Calculated properties

* MgZnO2 (space group Cm): MACE-MPA-0 (machine-learned potential) (remark: without LO-TO splitting) maximum zone-center phonon frequency (no LO-TO splitting) 513 1/cm
* rhombohedral RuCo3GeSi3 (space group R3), pressurized to 7.5 GPa: GGA-PBEsol density of states N(E) averaged over approximately EF ± 0.2 eV 0.604 states/eV per atom, degree of spin polarisation around EF -37.34 %, max. atomic spin moment ms 0.252 Bohr magnetons